Calculated properties

Task: estimate the DD-RSH-CAM result for a substitutional lanthanum impurity at the indium site in indium(III) antimonide-I.
Answer: shortest La–Sb bond length, q = 0 3.04 angstrom and Δr(La) from the lattice site, q = 0 2.06 angstrom